Crystal, Symmetry, System, Functional, net magnetic moment μ [Bohr magnetons per atom]
Fe2CoZn7O10, P1, -, r²SCAN, 0.15
FeTe, -, sheet, HSE06, 1.34
tetragonal B1 Fe6 N1 Zn2, "P4/mmm, #123", -, PBE, 0.88
tetragonal Al1 Co1 Fe2, "P4/mmm, #123", "+4.5% shear, axes [110] and [001]", LDA, 1.34